Task: estimate the HSE06 result for PbAlBHfSe6 (R3, No. 146) (remark: doubtful: the cell and its end members may not have kept one structure).
Answer: enthalpy of mixing ΔH_mix from the R-3 end members PbB2HfSe6 and PbAl2HfSe6 48.65 meV atom⁻¹